Computed values

Task: estimate the GGA-PBEsol result for RbH2PO3Te (space group No. 8).
Answer: mean bond length between the Rb site and its 4 nearest neighbours 3.057 Å